First-principles data

DD-PBE0 on HSE06 geometries run on h-boron nitride, H interstitial next to a H interstitial, at the measured lattice, charge +1, spin 1/2, about Cs symmetry, nucleus: B with 1 H at 1.34 Å and 3 N at 1.46 to 1.56 Å, 1.34 Å from the atom with the most spin (remark: this charge is never the stable one) finished: isotropic component of the boron-11 hyperfine interaction = -11.1 MHz, A_dip(¹¹B) (A∥ = A_iso + 2A_dip) = 11.9 MHz, nuclear quadrupole coupling constant of ¹¹B = -1.51 MHz, Voronoi atomic spin population ρ = 0.048 electrons